DFT results

Within HSE06, AgBiOSe (P4/nmm, no. 129) (ε_biax = +3% in the (110) plane) is found to have a volume of 20 Å³/atom.

LuTaO4 (P2/c) (+0.8% uniaxial strain along [010]) was studied in r2SCAN+rVV10, where its computed bandgap equals 4.9 eV.

TiZrMo2Si2 (I4mm, no. 107) (in the unit cell of TiZrTa2Si2) was studied in PBEsol, where its min. optical phonon freq. at Γ (imag. as negative) equals 132.4 cm^-1.

Mg2Y2Ag3Au (I4mm, no. 107) was studied in HSE06, where its bulk elastic modulus equals 65 GPa.

K2Pb2S3 (C2/m, no. 12) was studied in r2SCAN, where its volume equals 33 Å³/atom.

Within BEEF-vdW, Pt5S3Se5Te2 (P3m1, no. 156) (under 8 GPa pressure) is found to have a density of electronic states g(E) within roughly 0.4 eV on either side of the Fermi level of 0.295 states/eV per atom.

Tl2AgRhH6 (P-3m1, no. 164) was studied in WC, where its min. optical phonon freq. at Γ (imag. as negative) equals -202.2 cm^-1.

TiNb2CN2 (I4mm, no. 107) was studied in PET-OMAD-S (machine-learned potential), where its Hill shear modulus equals 169.7 GPa, its VRH Young's modulus equals 422.0 GPa, its elastic stiffness constant C11 equals 493.9 GPa, its elastic stiffness constant C12 equals 245.7 GPa, its elastic stiffness constant C13 equals 105.1 GPa and its elastic stiffness constant C33 equals 568.5 GPa.

Within r2SCAN+rVV10, Cs2SrMnI4Br2 (I4/mmm, no. 139) is found to have a net magnetization of 0.5 μB/atom.

Within r2SCAN, Al3N2P (P3m1, no. 156) (remark: without LO-TO splitting) is found to have an ω_max(Γ) of 786 cm^-1.

Within PET-MAD-S 1.6 (machine-learned potential), α-GeTe (R3m) (+0.5% biaxial strain in the (0001) plane) is found to have a directionally averaged lattice thermal conductivity κL at 300 K of 3.934 W/m-K, a phonon thermal conductivity perpendicular to the c-axis at 300 K of 4.634 W/m-K, a lattice contribution to the c-axis thermal conductivity at 300 K of 2.535 W/m-K and an average κL at 300 K (isotopically pure) of 4.066 W/m-K. Experimentally, GeTe (rhombohedral, R3m) has a thermal conductivity of 3.37 W/(m K) (polycrystal, 7.8e+20 carriers per cm³, 298 K, lattice part). Experimentally, unstrained GeTe (R3m) has a thermal conductivity of 4.4 W/(m K) and a thermal conductivity of 7 W/(m K) (300 K).

Within HSE06, MgCd2Be2Te5 (I-4m2, no. 119) (shear strain of +1.12% between the [001] and [110] directions) is found to have a computed Eg^dir of 2.454 eV.

Within PBEsol+SOC, Zr3Pd2Zn (P4mm, no. 99) is found to have a density of electronic states g(E) within roughly 0.2 eV on either side of the Fermi level of 0.843 states/eV per atom.

Y4Ru3In (P4/mmm, no. 123) was studied in PBEsol, where its min. optical phonon freq. at Γ (imag. as negative) equals 72.47 cm^-1, its basal-plane ρe-ph at 300 K equals 17.09 μΩ-cm, its c-axis electron-phonon resistivity at 300 K equals 12.63 μΩ-cm, its electron-phonon interaction constant lambda equals 0.263 and its conduction-electron mean free path at 300 K equals 9.954 nm.

Within GW (G0W0@r2SCAN), BaHgS2 (R-3m, no. 166) is found to have a computed bandgap of 4.2 eV.

CsPbBr3 (caesium lead bromide) (I4/mcm, no. 140) was studied in r2SCAN (remark: without LO-TO splitting), where its ω_max(Γ) equals 156 cm^-1.